First-principles data

[PBEsol] theta-Al2O3, vacancy-mediated Zn diffusion on the Al sublattice, path: the lowest for long-range travel along one line, charge -4 (remark: the pair may not be bound; a rival form or path lies close; not checked against measurements): lowest principal component of the activation elastic dipole tensor, transition state minus the orientation average of the ground state (positive if the crystal expands) = 4.9 eV, second-largest eigenvalue of the migration dipole tensor P_sad − ⟨Pgs⟩, ground state averaged over its orientations, positive sign for dilation = 12.6 eV, ΔP_max, largest principal elastic dipole of the transition state after subtracting the orientation-averaged ground-state dipole (positive for dilatation of the crystal) = 26.3 eV